{"compound": "InGa2AsBi2", "space_group": "I-4m2", "method": "HSE06", "remark": "doubtful: it includes the strain energy of another functional's geometry", "E_f [eV/atom]": -0.11}
{"compound": "AsB₃O₆", "space_group": "C2", "method": "r²SCAN", "E_f [eV/atom]": -2.25}